Crystal & Symmetry & Case & Functional & Result \\
\hline
LaOsSi & P4/nmm & Mössbauer signal from 189Os nuclei & DFT (r2SCAN) & isomer shift against a source of ¹⁸⁹Ir (Os) -0.07 mm/s; quadrupole coupling (Os) 11.73 mm/s; field gradient Vzz (Os) 16.5 ×10²¹ V/m²; field gradient's asymmetry (Os) 0.00 \\
UOs₃B₂ & P6/mmm & Mössbauer signal from 189Os nuclei & DFT (r2SCAN) & isomer shift against a source of ¹⁸⁹Ir (Os) -0.17 mm/s \\
filled skutterudite LaOs4P12 & Im-3 & 189Os Mössbauer spectrum & DFT (r2SCAN) & isomer shift against a source of ¹⁸⁹Ir (Os) 0.01 mm/s; quadrupole coupling (Os) 12.52 mm/s; field gradient Vzz (Os) 17.6 ×10²¹ V/m²; field gradient's asymmetry (Os) 0.00 \\